{"formula": "Mn4PdS8", "sg": "C2/m", "xc": "r2SCAN meta-GGA", "remark": "metallic, and in good metals electrons carry most of the heat", "ratio of bulk to shear moduli (K/G)": 2.08, "longitudinal speed of sound [km s⁻¹]": 4.66, "transverse speed of sound [km s⁻¹]": 2.52, "average sound speed v_avg [km s⁻¹]": 2.81, "T_D [K]": 320, "minimum lattice thermal conductivity κ_min [W/mK]": 0.79}
{"formula": "Dy₃NiSi₂", "sg": "Pnma", "xc": "r2SCAN meta-GGA", "remark": "metallic, and in good metals electrons carry most of the heat", "ratio of bulk to shear moduli (K/G)": 1.67, "longitudinal speed of sound [km s⁻¹]": 4.45, "transverse speed of sound [km s⁻¹]": 2.56, "average sound speed v_avg [km s⁻¹]": 2.85, "T_D [K]": 304, "minimum lattice thermal conductivity κ_min [W/mK]": 0.69}
{"formula": "Pr5Si3", "sg": "I4/mcm", "xc": "r2SCAN meta-GGA", "remark": "metallic, and in good metals electrons carry most of the heat", "ratio of bulk to shear moduli (K/G)": 1.83, "longitudinal speed of sound [km s⁻¹]": 4.12, "transverse speed of sound [km s⁻¹]": 2.32, "average sound speed v_avg [km s⁻¹]": 2.58, "T_D [K]": 255, "minimum lattice thermal conductivity κ_min [W/mK]": 0.54}
{"formula": "Y₆GeSe₂S₃", "sg": "C2/m", "xc": "r2SCAN meta-GGA", "remark": "metallic, and in good metals electrons carry most of the heat", "ratio of bulk to shear moduli (K/G)": 1.62, "longitudinal speed of sound [km s⁻¹]": 5.49, "transverse speed of sound [km s⁻¹]": 3.19, "average sound speed v_avg [km s⁻¹]": 3.54, "T_D [K]": 372, "minimum lattice thermal conductivity κ_min [W/mK]": 0.82}